Within r²SCAN, Ni6AgAl intermetallic (P4/mmm) is found to have a net magnetic moment μ of 0.36 μ_B/atom.

the mercury molybdenum oxide Hg2Mo2O7 (P2/c) was studied in r²SCAN, where its Mo-site V_zz equals 7.57 ×10²¹ V/m², its quadrupole asymmetry parameter for molybdenum equals 0.88, its absolute value of eQV_zz/h at the molybdenum nucleus equals 4.03 MHz and its highest NQR transition frequency for Mo equals 1.09 MHz.